DFT results

aqueous half-reaction [AsO(OH)3] + 2 e⁻ ⇌ [AsO2(OH)]²⁻ + H2O by LC-ωPBE-D3(BJ)/SMD//B3LYP-D4 with no outer waters and a literature proton hydration energy (remark: the same calculation in ωB97M-V/SMD missed its lab check; the method's mean absolute error on like measurements is 0.44 V) -> standard redox potential (vs. SHE) -0.63 V
amorphous SiO2 with 4.1 OH/nm², MoO2Cl2 adsorbed on a full inhibitor layer of acetic acid (bound by AcOH + OH* → C2H3O2* + H2O; 3.4 per nm²), surface cell area 1.45 nm², p = 10 Pa by transition-state theory on r²SCAN+rVV10 (remark: not checked against measurements; one patch of a glass that a learned potential made; the slab has a lower form; with estimated vibrations) -> base-10 logarithm of the equilibrium fractional coverage of the intact adsorbate at 400 °C, without reactions -7.8
Ruddlesden-Popper phase Sr3Ti2O7, stress-free, space group I4/mmm, the ideal Ruddlesden-Popper cell's axes a ≤ b, single domain at 0 K and fixed strain by LDA (remark: the same calculation in r2SCAN+rVV10 missed its lab check) -> static dielectric constant along a 121, static dielectric constant along b 121, total (ionic + electronic) dielectric constant in the c direction 26.9
β-Ga2O3:Ge (C2/m, [Ge] = 6.3×10²⁰ cm⁻³, on 1.67% of Ga sites), uncharged dopants in a regular array, each next to 4 oxygen atoms, r2SCAN lattice as before doping, mirror-only site symmetry, SOC ignored by LAK on r²SCAN geometries (remark: not checked against measurements; another form is close in energy, and other methods may prefer it) -> free electrons per dopant 1
zinc-blende SiC, Fe-on-Si substitution, charge-neutral by PBEsol (partly with r²SCAN force constants) + T-matrix and Boltzmann transport (remark: the same calculation in r2SCAN missed its lab check; may not be converged in the phonon mesh; from a small supercell, whose images affect the defect strongly) -> κ_lat(300 K) at a defect concentration of 1×10¹⁷ cm⁻³ 482 W/m·K, kL (300 K, defect conc. 1e18 cm⁻³) 474 W/m·K, κL at 300 K with 1 × 10¹⁹ defects/cm³ 420 W/m·K, lattice heat conductivity for 1 × 10²⁰ defects per cubic centimetre at 300 K 265 W/m·K, κ_lat(300 K) at a defect concentration of 1×10²¹ cm⁻³ 125 W/m·K
gaseous Pd(PF3)3, name: tris(trifluorophosphine)palladium by ωB97X-D3(BJ) -> Pd–P distance (center to ligand) 2.247 Å, smallest P–Pd–P bond angle 119 deg, largest P–Pd–P bond angle 121 deg
beta-Si3N4, interstitial K atom, in the most stable geometry along its diffusion pathway by HSE06 (remark: not checked against measurements) -> lowest principal elastic dipole moment at charge +1 and EF = Ev (positive sign: defect expands the lattice) -2.2 eV, middle principal elastic dipole moment at charge +1, Fermi level at VBM (sign convention: positive expands the crystal) 13.8 eV, largest principal value of the elastic dipole tensor in charge state +1 with the Fermi level at the VBM (positive for lattice expansion) 13.8 eV
substrate-free ZrO2 film with a thickness of 3 cation layers, cut parallel to the (111) plane of the polar Pca21 crystal, P ∥ c, 4 H2O(ads) per face, 46 Å² cell by one-shot HSE06 on r²SCAN+rVV10 orbitals and geometries (remark: this method missed its lab check; some molecules are loosely bound and turn easily; sensitive to the arrangement of H; the k-mesh can miss a band edge) -> ionisation energy I from bulk Ev at the surface with positive bound charge 6.34 eV, ionisation potential from the bulk valence band maximum at the negatively polarised face 6.84 eV